{"compound": "HfVGe2", "space_group": "Imm2", "method": "HSE03", "remark": "doubtful: it relaxed to a cell whose proportions differ from the given one's by over 8%", "electronic density of states near the Fermi level (within about 0.2 eV) [states/eV per atom]": 0.632, "average band velocity magnitude at E_F [10⁵ m/s]": 2.666}
{"compound": "NaAlP2S6", "space_group": "C2, no. 5", "method": "PET-MAD-S 1.6+D3(BJ) (machine-learned potential)", "G_Hill [GPa]": 17.94, "Young's modulus (Voigt–Reuss–Hill average) [GPa]": 44.89, "largest normal-mode wavenumber at the simulation cell's Brillouin-zone center [1/cm]": 545.1, "isotropic Poisson ratio (VRH)": 0.251}
{"compound": "GeTeI", "space_group": "P-1, no. 2", "method": "rVV10", "remark": "doubtful: it relaxed to a cell whose proportions differ from the given one's by over 8%", "average volume per atom [A^3/atom]": 37.1}
{"compound": "LiBF4 (lithium borofluoride)", "space_group": "Cmcm, no. 63", "method": "HSE06+BSE", "binding energy of the first direct exciton [eV]": 2.355, "lowest optically allowed excitonic transition energy [eV]": 8.818, "refractive index at 589 nm including excitonic effects": 1.361}
{"compound": "Zr-Ir-Ga compound ZrIr2Ga", "space_group": "I4/mmm, no. 139", "method": "HSE06", "computed band gap [eV]": 0.00}
{"compound": "Mg6GeO8", "space_group": "Fm-3m", "system": "-3% biaxial strain in the (001) plane", "method": "PBEsol", "strain energy per atom [meV/atom]": 18.62, "direction-averaged in-plane stress σ_ip (positive for tension) [GPa]": -10.44}
{"compound": "CuIn4P4Se", "space_group": "R3m, no. 160", "method": "HSE06", "electronic density of states near the Fermi level (within about 0.2 eV) [states/eV per atom]": 0.251}
{"compound": "Hf2WAu", "space_group": "Cmmm", "method": "r2SCAN+D3(BJ)", "electronic density of states near the Fermi level (within about 0.4 eV) [states/eV per atom]": 0.717}
{"compound": "indium gallium aluminum phosphide InGaAl2P4", "space_group": "Cm, no. 8", "system": "-3% biaxial strain in the (001) plane", "method": "r2SCAN", "strain energy per atom [meV/atom]": 19.26, "direction-averaged in-plane stress σ_ip (positive for tension) [GPa]": -4.864}
{"compound": "Ga4CO4", "space_group": "I-4, no. 82", "system": "+0.5% uniaxial strain along [110]", "method": "B1WC", "computed band gap [eV]": 3.38}
{"compound": "Zn2Hg2SeTe3", "space_group": "P3m1, no. 156", "method": "PET-MAD-S 1.6 (machine-learned potential)", "remark": "without LO-TO splitting", "maximum zone-center phonon frequency (no LO-TO splitting) [1/cm]": 189}
{"compound": "Hf4Ta4SiGe3", "space_group": "Amm2, no. 38", "method": "MACE-MPA-0 (machine-learned potential)", "formation energy [eV/atom]": -0.57}